Compound & Space group & Case & Functional & Result & experiment \\
\hline
zinc-blende gallium(III) phosphide & F-43m, cubic & (110) face, d$_{slab}$ = 7.7 Å & PBEsol+D3(BJ) & surface energy 1.14 J m-2 & surface energy = 1.9 J/m² (zinc-blende, (110) face) \\
zinc metasilicate & P-1, triclinic & neutral O vacancy (V$_{\mathrm{O}}$) (site 2 of 3), 30-atom host supercell & DFT-PBEsol & average outward displacement of the defect's nearest neighbors -0.159 Å; largest displacement of a host atom 0.550 Å & - \\
2H-zinc(II) selenide & - & (10-10) face, d$_{slab}$ = 3.4 Å & PBE+U & VBM depth below vacuum 5.89 eV & ZnSe (F-43m): ionisation energy = 6.7 eV (sum of band gap and electron affinity) \\
Mg3STe2 & P-3m1 & (11-20) surface, 6.0 Å film & DFT-PBEsol & E$_{vac}$ − E$_{CBM}$ 4.47 eV & - \\